DFT results

We ran ωB97M-V//ωB97X-D3(BJ) on the gas-phase dissociation Ni(OH)(hfac)⁺ → Ni(OH) + hfac⁺ (rearranged) (hfac: hexafluoroacetylacetonato) (remark: not checked against measurements; a ground state's spin is unsure; spin-contaminated) and found that its 0 K dissociation energy is 4.59 eV.
When the gas-phase dissociation NbCl5(thf)⁺ → NbCl5 + THF⁺ (thf: tetrahydrofuran) is calculated with ωB97M-V//ωB97X-D3(BJ) (remark: not checked against measurements), the 0 K dissociation energy is 0.83 eV.
When the gas-phase dissociation PdCl2(cod)⁻ (rearranged) → PdCl(cod)⁻ (rearranged) + Cl (cod: 1,5-cyclooctadiene) is calculated with ωB97M-V//ωB97X-D3(BJ) (remark: not checked against measurements), the 0 K dissociation energy is 3.07 eV.
We ran ωB97M-V//ωB97X-D3(BJ) on the gas-phase dissociation PtCpMe3⁺ → PtMe3⁺ + Cp (remark: not checked against measurements) and found that its 0 K dissociation energy is 2.11 eV.
We ran ωB97M-V//ωB97X-D3(BJ) on the gas-phase dissociation AsMe2(OSiMe3)⁻ (in loosely held pieces) → AsMe2 + OSiMe3⁻ (remark: not checked against measurements; the ion is at best metastable) and found that its 0 K dissociation energy is 0.54 eV.
We ran ωB97M-V//ωB97X-D3(BJ) on the gas-phase dissociation Sc(NH2)(OiPr)2⁻ → Sc(NH2)(OiPr) + OiPr⁻ (remark: not checked against measurements) and found that its 0 K dissociation energy is 3.50 eV.
When the gas-phase dissociation TaCl2(OH)⁻ (rearranged) → TaCl(OH)⁻ + Cl is calculated with ωB97M-V//ωB97X-D3(BJ) (remark: not checked against measurements; a ground state's spin is unsure), the 0 K dissociation energy is 4.71 eV.
We ran ωB97M-V//ωB97X-D3(BJ) on the gas-phase dissociation BMe2Ph⁺ → BMePh⁺ + CH3 (remark: not checked against measurements) and found that its 0 K dissociation energy is 1.39 eV.